formula & case & theory & result \\
\hline
the gas-phase protolysis TaH2Cp2I + HI → TaHCp2I2 + H2 & - & ωB97X-D3(BJ) & newly formed Ta–I bond distance in product 1 2.83 Å; Ta-I Mayer BO (bond formed, product 1) 0.90; Hirshfeld stockholder charge on the first product's tantalum atom 0.35 e; H–H bond distance (new bond, second product) 0.76 Å; second-product Mayer bond order for the new H-H bond 1.00 \\
the transition state of the gas-phase protolysis TaClI4 + HCl → TaCl2I3 + HI & singlet path & ωB97X-D3(BJ) & r(Ta–I) for the bond being broken 2.92 Å; MBO(Ta–I) for the breaking bond 0.61; r(H–Cl) for the bond being broken 1.63 Å; MBO(H–Cl) for the breaking bond 0.35; Ta···Cl separation in the nascent bond 2.54 Å; Mayer bond order between the bond-forming Ta and Cl atoms 0.67 \\